First-principles data

Within PET-OMAD-S+D3(BJ) (machine-learned potential), K2NaLiAg4I8 (P222) (remark: doubtful: the cell and its end members may not have kept one structure) is found to have an excess enthalpy over a mechanical mixture of I222 KLiAg₂I₄ and I222 KNaAg₂I₄ of 7.091 meV atom⁻¹.